Simulation summary

crystal & space group & system & theory & e²Qq/h (¹⁴N) [MHz] & spin density integrated over the atom's Voronoi cell [electrons] \\
\hline
β-Si3N4 & P63/m & native Si interstitial (Si_{i}), charge -1, spin 1/2, about Cs symmetry, nucleus: N with 3 Si at 1.74 to 1.76 Å, 2.89 Å from the atom with the most spin & r²SCAN on HSE06 geometries & -2.71 & -0.005 \\